First-principles data

Task: estimate the r2SCAN (on a learned potential's structures, which DFT didn't relax again where its forces were small, with any size correction from that potential's own relaxations) result for Li7Si2O10As (space group Cm) (ion: Li, by: vacancy, directions: 1).
Answer: diffusion barrier of lithium vacancies along the easiest route 0.78 eV